Simulation summary

| Crystal | Space group | Theory | Absorptive part ε2 of the interband dielectric function averaged from 800 to 2500 nm |
|---|---|---|---|
| ScGeTe₃ | No. 11 | r2SCAN+rVV10 | 8.5 |
| La₂Ni₄AgAs₃ | No. 115 | r2SCAN | 26 |
| MgPdAu₂ | No. 119 | r2SCAN | 21 |
| Pd₂Pt₃Cu₂ | No. 12 | r2SCAN | 74 |
| ScPdAu6 | C2/m | r2SCAN | 37 |
| YRuAl₄ | No. 51 | r2SCAN | 21 |
| Mg₃HfZr₃ | No. 176 | r2SCAN | 46 |
| Pd₂B | No. 58 | r2SCAN | 8.8 |
| TmNi₂P₂ | No. 139 | r2SCAN | 26 |
| LaZn₃Ge | No. 63 | r2SCAN | 28 |
| IrBe₂ | No. 63 | r2SCAN | 8.4 |
| Ba2InBi2 | P4/mbm | r2SCAN+rVV10 | 16 |
| LaPd2Bi | P63/mmc | r2SCAN | 32 |
| TiRhGa2 | Cmcm | r2SCAN | 33 |
| MnAl2 | Pnma | r2SCAN | 40 |
| Ti5Zn4Ga | P4/mmm | r2SCAN | 28 |
| Zr5Ru3 | P4/mmm | r2SCAN | 39 |
| NaRh₆Si₄ | No. 187 | r2SCAN | 32 |
| Ge₂AsTe₄ | No. 12 | r2SCAN+rVV10 | 29 |
| Zr₃Ir₂ | No. 164 | r2SCAN | 26 |
| LiNb₈O₁₀ | No. 141 | r2SCAN | 14 |
| Ag₂Au₂Zn | No. 15 | r2SCAN | 40 |
| Sc₄Ir₂ZnGa | No. 166 | r2SCAN | 31 |
| Ba3Al3Si2 | Cmcm | r2SCAN | 19 |